According to r²SCAN+rVV10, TaMoTe4 in Pmn21 has a density of 8.37 g/cm³, an energy above competing phases of 6 meV/atom, a cohesive energy of 4.42 eV/atom and a states at Fermi level of 0.38 per eV per atom.

According to DFT-HSE06, KCuF4 in C2/m has a density of 3.37 g/cm³.